{"formula": "anatase TiO2", "sg": "I41/amd", "xc": "DFT-HSE06", "computed energy gap [eV]": 3.6, "measured": "band gap 3.2 eV (anatase, bulk)"}
{"formula": "ZnCd4MgS6", "sg": "Pm", "xc": "HSE06@PBE", "computed energy gap [eV]": 2.5}
{"formula": "(1 0 0)-oriented Al5Cu3Ru2 surface", "sg": "C2/m", "case": "6.1 Å film", "xc": "DFT-PBEsol", "computed energy gap [eV]": 0.0}
{"formula": "AuPt", "sg": "R-3m", "xc": "LDA (VWN)", "computed energy gap [eV]": 0.0, "measured": "Au0.5Pt0.5 (alloy): band gap 0 eV (metallic, no gap)"}
{"formula": "ordered GaTe0.5Se0.5", "case": "2D slab", "xc": "DFT-r2SCAN", "computed energy gap [eV]": 2.1}
{"formula": "NiRu", "sg": "P4/mmm", "case": "(101) surface, 12.7 Å film", "xc": "AM05", "computed energy gap [eV]": 0.0}
{"formula": "Au", "sg": "Fm-3m", "case": "(111) surface, 7.0 Å film", "xc": "DFT (LDA)", "computed energy gap [eV]": 0.0, "measured": "bulk Au (Fm-3m): band gap 0 eV (a metal, no gap)"}
{"formula": "CoNi2Cu2", "sg": "I4/mmm", "case": "(110) surface, 3.5 Å film", "xc": "DFT-PBEsol", "computed energy gap [eV]": 0.0}
{"formula": "ordered Hf0.5Ti0.5O2", "sg": "I41md", "xc": "PBE0", "computed energy gap [eV]": 4.6, "measured": "Hf0.5Ti0.5O2 (orthorhombic, Pbcn): optical gap 3.42 eV (film, as deposited, indirect allowed transition, XPS Hf:Ti 0.48:0.52, optical absorption)"}
{"formula": "(1 1 0)-oriented NiPtFeMn surface", "sg": "P4mm", "case": "11.4 Å film", "xc": "DFT-r2SCAN", "computed energy gap [eV]": 0.0}
{"formula": "HfZrSe4", "sg": "I-4m2", "case": "(100) surface, 7.9 Å film", "xc": "DFT-HSE06", "remark": "doubtful: the cell's symmetry or starting geometry may have kept it from a lower structure", "computed energy gap [eV]": 1.1}
{"formula": "(11-20)-oriented Al2InBP4 surface", "sg": "P3m1", "case": "5.6 Å film", "xc": "PBEsol+D3", "computed energy gap [eV]": 0.3}